DFT results

When BaSrHfTiO6 in Pmmm (+1.5% uniaxial strain along [001]) is calculated with PBEsol (remark: doubtful: the result may have an error that comes from the set-up or the analysis), the m_e* is 0.63 m_e.
We ran mBJ on ordered Sc0.5Al0.5N in C2/m (+2% biaxial strain in the (001) plane) and found that its calculated energy band gap is 1.68 eV.
When Fe2CoPd in P4/mmm (-2.4% biaxial strain in the (001) plane) is calculated with PBE, the near-Fermi-level density of states (DOS, window half-width ≈ 0.2 eV) is 0.847 states/eV per atom, the Fermi velocity averaged over the Fermi surface is 3.042 10⁵ m/s, the spin polarisation near the Fermi level is -63.48 %, the maximum local spin moment is 2.812 μ_B and the average in-plane stress (σ_xx + σ_yy)/2 (tensile > 0) is -4.137 GPa.
We ran HSE06@PBE on Sb2Se2Te in R-3m and found that its calculated smallest direct gap is 0.505 eV.
We ran PBE on a nanosheet of boron nitride (BN) (-1.5% biaxial strain in its plane) and found that its ΔE vs. the undeformed cell is 15.14 meV per atom and its average in-plane stress (tensile positive) is -5.742 N/m.
When In6P5As in Pm is calculated with PBEsol, the m_e* is 0.03 m_e.
When LuIn2Ga in P4/mmm (-0.8% uniaxial strain along [100]) is calculated with r2SCAN, the near-Fermi-level density of states (DOS, window half-width ≈ 0.2 eV) is 0.382 states/eV per atom and the Fermi velocity averaged over the Fermi surface is 7.612 10⁵ m/s.
When PtFe in P4/mmm (on the lattice of MnFe) is calculated with PBEsol, the near-Fermi-level density of states (DOS, window half-width ≈ 0.2 eV) is 1.193 states/eV per atom, the Fermi velocity averaged over the Fermi surface is 5.108 10⁵ m/s and the maximum local spin moment is 0.000 μ_B. Experiment gives unstrained PtFe (CuAuI type, P4/mmm) an ordered moment of 2.8 μB (for Fe, 300 K, ordered, moment parallel to c, neutron diffraction).
When silver aluminum ditelluride (AgAlTe2) in Pm (+1.5% uniaxial strain along [100]) is calculated with PBEsol, the ΔE vs. the undeformed cell is 0.430 meV per atom and the longitudinal stress in uniaxial tension (+) or compression (−) is 0.251 GPa.
We ran LDA on Si7C3Ge4 in Imm2 (at 5 GPa) and found that its volume per atom is 14.8 A^3/atom.
We ran SCAN on Mn3SnN in Pm-3m (remark: doubtful) and found that its volume per atom is 13.7 A^3/atom.
We ran MACE-MPA-0+D3(BJ) (machine-learned potential) on Zr3GeO8 in Cmmm (remark: without LO-TO splitting) and found that its top zone-centre optical mode is 756 cm⁻¹.
When ordered Sn0.125Si0.875 in P-4m2 is calculated with GFN1-xTB (tight binding), the G_VRH is 39.00 GPa, the Hill-averaged Young's modulus is 100.9 GPa, the C11 is 141.1 GPa, the C12 is 39.52 GPa, the C13 is 62.70 GPa and the C33 is 123.2 GPa.
We ran r2SCAN on HfTa2Si6 in C222 and found that its near-Fermi-level density of states (DOS, window half-width ≈ 0.2 eV) is 0.197 states/eV per atom.
When Mo2S2SeTe in P3m1 (-1.2% biaxial strain in the (0001) plane) is calculated with HSE06, the calculated energy band gap is 0.71 eV.
When Cu4As2S in P4/mmm is calculated with PET-OMat-S (machine-learned potential), the C11 is 142.3 GPa, the C12 is 59.20 GPa, the C13 is 47.56 GPa, the C33 is 160.4 GPa and the C44 is 4.87 GPa.